Q: What does PBEsol on r2SCAN+rVV10 geometries give for a vacuum-separated ZrO₂ (111) slab containing 6 cation layers and constructed from the monoclinic structure (space group P21/c) (bare, doped with 1 Ge for Zr per 49 Å² cell, dopants in the outermost cation layer) (remark: not checked against measurements; includes a lasting rearrangement of the host)?
A: The solution energy E_sol of Ge from rutile-type GeO₂, with release of monoclinic ZrO₂ is 0.260 eV per Ge and the doping-induced shift of the dopant-side vacuum level relative to the far-side vacuum level is 0.38 eV.